Calculated properties

With TASK, we obtain for N on O's site near the interface of amorphous HfO2 on amorphous InGa3Zn2O8 (0.6 Å into the amorphous InGa3Zn2O8 from interface 1) (remark: one site in one model; includes a wider rearrangement of the stack; an unsure charge correction; the same calculation in HSE06 missed its lab check) a transition level above valence band of amorphous InGa3Zn2O8 (+5/+3) of 1.71 eV.
Calculations on a C atom (bonded to 2 C and F) of intact adsorbed hexafluorobutadiene on bare m-HfO<sub>2</sub>(001) surface (surface coverage 0.95 nm⁻²) with HSE06 ΔSCF on r2SCAN+rVV10 geometries (remark: its lab check passed, but had no case like this; the surface is metastable, as it has a lower form; at best metastable, as a reacted form is lower; a bond of the surface opens) yield a core-level C 1s binding energy (from the vacuum level of the adsorbate-free surface, calibrated to one measured line) of 293.03 eV.
With optB88-vdW//rev-vdW-DF2, we obtain for Cl transfer to the surface (SiCl<sub>3</sub>* → SiCl<sub>2</sub>* + Cl*) on the Si-terminated NiSi<sub>2</sub>(111) slab with a preadsorbed O layer of 7.8 atoms nm⁻² (lateral cell area: 1.15 nm²) (remark: the same calculation in rev-vdW-DF2 missed its lab check on clean surfaces' barriers; the surface itself rearranges; the layer rearranges into a lower form than its reference; the layer has a lower arrangement that the search missed; counts from the reactant's rearranged layer; the search may have missed a lower arrangement of the layer; may include a further rebuilding of the surface) an activation barrier from the adsorbed reactant of 0.28 eV.
With r2SCAN on HSE06 geometries, we obtain for the Mg–vacancy pair in C [Fd-3m, No. 227] (charge +1, spin 3/2, about C2h symmetry, nucleus: C with 3 C at 1.48 to 1.52 Å and 1 Mg at 2.10 Å, 2.79 Å from the atom with the most spin, mean of 4 alike) (remark: a state with opposed spins is lower; the ground state is unsure; in a test radical the isotropic part was over 25% off the all-electron value) an isotropic ¹³C hyperfine coupling a of 36.6 MHz and an axial ¹³C hyperfine coupling b (A∥ = a + 2b) of 11.8 MHz.
Calculations on the reaction CHCHCCHCH2CHC* → CCHCH2CHCCHC* + H* on Pt(111) with harmonic transition-state theory on RPBE//rev-vdW-DF2 yield a log10 of the forward rate constant in s⁻¹ (200 °C) of 4.2, a log10 of the forward rate constant in s⁻¹ (300 °C) of 5.8, a log10 of the forward rate constant in s⁻¹ (400 °C) of 6.9 and a log10 of the backward rate constant in s⁻¹ (300 °C, per site at unit coverages) of 7.1.
Calculations on a vanadium dopant on an Al site in Al<sub>2</sub>SbAs [P-4m2, No. 115] (alloy with ordered site occupancies) with DD-RSH-CAM (remark: this method missed its lab check) yield a highest stable charge of 0.00 e and a lowest stable charge of -1 e.
Calculations on the complex formed by a Si dopant on a La site and a N dopant on an O site in A-La<sub>2</sub>O<sub>3</sub> (net charge +2, at the O lattice position having 4 La atoms 2.37 to 2.45 Å away) with r2SCAN meta-GGA yield a Bader charge of La (mean over 2 atoms 3.3 Å from the defect's centre) of 2.10 e, a Bader charge of La (one atom 3.4 Å from the defect's centre) of 2.08 e, a Bader charge of O (one atom 3.5 Å from the defect's centre) of -1.37 e, a Bader charge of O (one atom 3.6 Å from the defect's centre) of -1.38 e, a Bader charge of O (one atom 3.7 Å from the defect's centre) of -1.44 e and a Bader charge of La (one atom 3.8 Å from the defect's centre) of 2.11 e.
Calculations on the complex formed by a Be dopant on a Si site and an As dopant on a Si site in 4H-SiC (4H polytype, charge -1, on the Si site with 4 C at 1.89 to 1.90 Å, atom: Be with 4 C at 1.88 to 1.91 Å, part of the defect) with HSE06 ΔSCF on r2SCAN geometries (remark: such values missed their lab check, which had only other elements) yield a core-level Be 1s binding-energy shift (relative to Be on Si's site at charge -2) of 0.41 eV.
Calculations on the etch step (*Ge)2GeBr2 + Br(g) → (*Ge)GeBr3 + *Ge• (Br• breaking the Ge-Ge back bond; once the site has reacted with 1 Br2) on Ge(100)-(2×1) passivated with one Br per dimer atom (two per dimer) (A = 1.28 nm² per surface cell) with rev-vdW-DF2//r2SCAN+rVV10 (remark: r2SCAN+rVV10 missed its lab check on barriers; includes the strain of a crowded layer; its electronic state is in doubt; one ligand starts as a bridge to another atom; other bonds change too; semilocal DFT tends to lower or remove radicals' barriers) yield an activation barrier (from the adsorbed state) of 0.25 eV, a reverse barrier (from an intermediate) of 1.05 eV and an overall barrier (largest rise from any state to a later one) of 0.67 eV.
Calculations on the complex formed by a Zn dopant on a Ga site and a Ge dopant on a Ga site in β-Ga<sub>2</sub>O<sub>3</sub> (lowest-energy structure taken separately for each charge) with r2SCAN meta-GGA (remark: not checked against measurements) yield a lowest principal value of the elastic dipole (positive if it expands the crystal) (charge 0) of 1.3 eV, a middle principal value of the elastic dipole (positive if it expands the crystal) (charge 0) of 1.5 eV and a highest principal value of the elastic dipole (positive if it expands the crystal) (charge 0) of 1.7 eV.
With r2SCAN+rVV10, we obtain for a free-standing (111) slab of polar orthorhombic (Pca21) Hf<sub>0.5</sub>Zr<sub>0.5</sub>O<sub>2</sub> with 5 cation layers (polar axis c, Hf and Zr in alternating planes, 1 O²⁻ added on the positive face and 1 O²⁻ removed from the negative face per 45 Å² cell) (remark: the same calculation in HSE06 missed its lab check; the k-mesh can miss a band edge) an ionisation energy (from the bulk band edge, polarization's positive face) of 6.31 eV.
Calculations on H loss from SiH<sub>3</sub>Cl* to give SiH<sub>2</sub>Cl* and H* on the Si-terminated (112) facet of tetragonal-phase MoSi<sub>2</sub> already carrying 6.5 Br adatoms per nm² (lateral cell area: 1.24 nm²) with RPBE//rev-vdW-DF2 (remark: the layer has a lower arrangement that the search missed; the barrier may be too high, as the path starts above the reactants' lowest state; the surface itself rearranges; the layer rearranges into a higher form than its reference, and a lower one may exist) yield an energy of the transition state relative to the gas-phase reactant of 1.98 eV.
Calculations on perovskite SrZrO3 with 1 Ga for Zr and 1 F for O in 8 formula units (lowest arrangement found, stress-free, space group P1) with HSE06 on r2SCAN+rVV10 geometries (remark: not checked against measurements) yield a theoretical band gap of 5.32 eV.
With binary-encounter-Bethe (BEB) theory on G0W0 levels//ωB97X-D3(BJ), we obtain for gaseous Si(nPr) (name: propylsilicon) (remark: not checked against measurements) a total electron-impact ionization cross section at 8 eV of 0.223 Å², a total electron-impact ionization cross section at 10 eV of 0.824 Å², a total electron-impact ionization cross section at 12 eV of 1.60 Å², a total electron-impact ionization cross section at 15 eV of 3.18 Å², a total electron-impact ionization cross section at 20 eV of 6.24 Å² and a total electron-impact ionization cross section at 30 eV of 10.3 Å².
With PBEsol (partly with r2SCAN force constants) + T-matrix and Boltzmann transport, we obtain for interstitial Fe in cubic BAs [F-43m] (charge +1, 3 unpaired electrons, no free-carrier scattering, 1e20 defects/cm³) (remark: the same calculation in r2SCAN missed its lab check on dopants that give free carriers; leaves out scattering by the defect's spin or reorientation; rough, as its electronic state depends on the k-points; sensitive to a small gap between the defect's levels) a mean phonon-defect scattering rate (1.5 THz) of 0.33 ns⁻¹, a mean phonon-defect scattering rate (2 THz) of 1.3 ns⁻¹, a mean phonon-defect scattering rate (3 THz) of 15 ns⁻¹, a mean phonon-defect scattering rate (4 THz) of 88 ns⁻¹, a mean phonon-defect scattering rate (6 THz) of 86 ns⁻¹ and a mean phonon-defect scattering rate (8 THz) of 52 ns⁻¹.
With LAK on r2SCAN geometries, we obtain for tungsten-doped anatase TiO<sub>2</sub> (I41/amd), 6.25% Ti-site substitution, 1.8×10²¹ cm⁻³ (periodically doped with neutral impurities, r2SCAN cell parameters from before doping, excluding SOC) (remark: not checked against measurements) a mean energy of the majority-spin W d level in the conduction band (above the valence band edge) of 3.20 eV, a bottom of the majority-spin W d level in the conduction band (above the valence band edge) of 2.49 eV, a top of the majority-spin W d level in the conduction band (above the valence band edge) of 3.59 eV, a filling of the majority-spin W d level in the conduction band of 60 % and a share on W of the majority-spin W d level in the conduction band of 41 %.
Calculations on Mo–O bond cleavage in MoO<sub>2</sub>(OH)-OMoO<sub>2</sub>OH (a cluster model of MoO<sub>3</sub>) by OH⁻ in aqueous solution (1 additional explicit water molecule(s), etchant 1 mol/L, hydrolysis pathway) with ωB97M-V/C-PCM//B3LYP-D4 (remark: this method missed its lab check; the metal has fewer neighbors than in many solids, so may react far more easily than its film; the metal may hold too few waters; with so few waters the barrier may be far off; ωB97M-V's barriers on metals are below measured ones; forms with a further bridge, which can be much lower, were left out) yield a Gibbs energy barrier at 25 °C (largest rise from the reactants or any minimum reached first) of 0.0 kJ/mol and a log10 of the Eyring rate per bond in s⁻¹ (25 °C, 1 mol/L of etchant) of 12.8.
With HSE06 on r2SCAN geometries, we obtain for an O atom (bonded to 4 Zn; 3.18 Å from the defect) at an O vacancy (charge +2; the missing O was bonded to 2 In and 2 Zn; nearest metals Zn at 2.1 Å, Zn at 2.3 Å, In at 2.4 Å, In at 2.4 Å and Zn at 2.8 Å) in amorphous In-Zn-O with In:Zn = 1:2 (remark: such values missed their lab check; a learned potential made the glass; includes a lasting rearrangement of the glass) a quadrupole coupling C_Q of ¹⁷O of 2.27 MHz.
With HSE06 ΔSCF on r2SCAN+rVV10 geometries, we obtain for a Y atom (in C10H10Y; bonded to 10 C, and to 2 O of the surface) of the adsorbed product of the step O-H* + YCp3 → O-Y(C5H5)2* + CpH on α-cristobalite SiO2(101) with 4.9 single silanols per nm² (coverage 0.61 per nm²) (remark: not checked against measurements; the product may have lower forms; less sure for a transition metal in a compound) a core-level Y 3d5/2 binding-energy shift (relative to Y bonded to 15 C in gaseous YCp3) of -0.26 eV.
With r2SCAN+rVV10, we obtain for the reaction I* + H* → HI(g) (recombinative desorption) at two bonded surface atoms (Ge-I and Sn-H) on otherwise hydrogen-covered germanium (110) surface (lateral cell area of 1.36 nm²) a I-H distance at the transition state (a bond that the reaction forms) of 1.71 Å, a Sn-H distance at the transition state (a bond that the reaction breaks) of 2.45 Å, a Ge-I distance at the transition state (a bond that the reaction breaks) of 2.96 Å and a lower bound on the transition state's imaginary frequency of 73 cm-1.
With r2SCAN meta-GGA, we obtain for a silicon vacancy (V_Si) in the vicinity of the Si(001)-Si<sub>2</sub>N<sub>2</sub>O interface (0.9 Å into the Si from interface 1, at a site bonded to 2 N + 2 Si) (remark: one site in one model; one charge is only metastable; a nearby site is lower; a lower state of another sort isn't counted; includes a wider rearrangement of the stack; its rebonding leaves an atom further out short of a bond; not converged with the cell's size; the same calculation in HSE06 missed its lab check) a transition level above valence band of Si (-2/-3) of 1.38 eV.
With HSE06 on r2SCAN geometries, we obtain for As substituting for Ga at the Ga-core 60° perfect dislocation in GaAs [F-43m, No. 216] (Burgers vector 1/2⟨110⟩, line along ⟨110⟩, glide plane (111), core structure: glide set, with a 5/7 ring and a single period, one defect per 16.0 Å of line) (remark: the same calculation in r2SCAN missed its lab check in Si) a binding energy to the dislocation (positive if they attract, Fermi level 0.17 eV above the valence band) of 1.55 eV and a binding energy to the dislocation (positive if they attract, Fermi level 1.08 eV above the valence band) of 2.56 eV.
With HSE06 hybrid DFT, we obtain for the complex formed by a Ga dopant on a Sn site and a F dopant on an O site in rutile SnO<sub>2</sub> [P4<sub>2</sub>/mnm, No. 136] (charge +1, spin 1/2, about Cs symmetry, nucleus: O with 1 Ga at 2.18 Å and 2 Sn at 2.20 to 2.21 Å, with the most spin) a principal ¹⁷O hyperfine value (smallest in size) of 78.3 MHz, a principal ¹⁷O hyperfine value (middle in size) of 79.0 MHz, a principal ¹⁷O hyperfine value (largest in size) of -317 MHz and a core-polarization part of the isotropic ¹⁷O hyperfine coupling of 114 MHz.
Calculations on the vapor-phase oxidative addition (OA) step Pt(CH<sub>3</sub>)<sub>2</sub>(CO)<sub>2</sub> + HI → PtH(CH<sub>3</sub>)<sub>2</sub>I(CO)<sub>2</sub> with ωB97X-D3(BJ) (remark: the path may end in a higher isomer of the product) yield a reaction entropy at 298 K and 1 bar of -149.0 J/(mol K) and a zero-point contribution to the reaction enthalpy of 14.7 kJ/mol.
Calculations on vacancy-assisted Zn migration in ZrC [Fm-3m, No. 225] (occupying the Zr lattice site, associated with a missing Zr atom) with optB86b-vdW on r2SCAN geometries (remark: not checked against measurements) yield a solute-vacancy binding energy (positive if they attract) of 3.07 eV.
With r2SCAN+rVV10//rev-vdW-DF2, we obtain for Ir(CO) on Al/Ir-terminated IrAl(110) with 6.8 preadsorbed Al(CH<sub>3</sub>) per nm² (lateral cell area: 1.02 nm²) (remark: the same calculation in rev-vdW-DF2 missed its lab check on clean surfaces) a formation energy (against Ir(s), CH4(g), H2O(g) and H2(g)) of -0.09 eV and a change in adsorption energy from the clean surface (positive if weaker) of -2.42 eV.
Calculations on atomic N adsorbed on amorphous Si2N2O with 1.7 NH2, 3.4 OH and 3.4 NH per nm² (coverage of 0.85 nm⁻²) with RPBE-D3//r2SCAN+rVV10 (remark: not checked against measurements; one small patch, and a learned potential made the glass; the surface is metastable, as it has a lower form; a bond of the surface opens) yield an adsorption energy (negative if bound) of -2.72 eV and an adsorption energy (against half a free N2 molecule) of 2.33 eV.
Calculations on a Li dopant on a Ge site in hexagonal GeO<sub>2</sub> with G0W0 from r2SCAN + r2SCAN relaxation energies (remark: an unsure finite-size correction; the host's gap may be too narrow; the carriers probably lie mostly on the host's atoms; not converged with the cell's size; not checked against measurements) yield a transition level above valence band (-2/-3) of 4.84 eV.
With r2SCAN on r2SCAN+rVV10 geometries, we obtain for a surface Rh atom (bonded to 9 Rh, and to C and Al of the adsorbate; 0.2 Å above the adsorbate-free surface's top heavy atom; one of 2 alike) beside the adsorbed product of the step AlMe3 → AlMe2* + Me* on clean Rh(111) (surface coverage 1.01 nm⁻²) (remark: the product may have lower forms) a Bader charge of Rh (ground state) of -0.26 e and a Bader charge of Rh (with the core hole, counting its charge) of -0.32 e.
With r2SCAN-D4/SMD//B3LYP-D4 with 12 explicit outer waters, we obtain for H⁺ release from aqueous [Pb(C<sub>3</sub>H<sub>3</sub>O<sub>4</sub>)(H<sub>2</sub>O)<sub>3</sub>]⁺ to form dissolved [Pb(C<sub>3</sub>H<sub>2</sub>O<sub>4</sub>)(H<sub>2</sub>O)<sub>3</sub>] (ligand, in any protonation state: malonate) (remark: the same calculation in ωB97M-V/SMD missed its lab check; the method's mean absolute error on like measurements is 2.6 log units) a pKa at 25 °C of -1.4.
With DFT-LDA, we obtain for wurtzite GaN with Nd on 25% of the cation sites (stress-free, one quasi-random Ga36Nd12N48 cell, lowest unconstrained path found for polarization reversal in 48 formula units) (remark: not checked against measurements; the saddle is unconfirmed) a switching barrier of 73.8 meV per formula unit.
Calculations on the reaction Ni(EtCp)2* → Ni(EtCp)* + (EtCp)* on Al/Ni-terminated NiAl(110) precovered with 1.8 CH3CH(CH2)CH3 per nm² (lateral cell area: 1.64 nm²) with optB88-vdW//rev-vdW-DF2 (remark: the same calculation in rev-vdW-DF2 missed its lab check on clean surfaces' barriers; DFT didn't follow the whole path; it binds differently on the clean surface; the clean surface's value is doubtful) yield an energy of the transition state less that on the clean surface, both relative to the gas of -0.25 eV.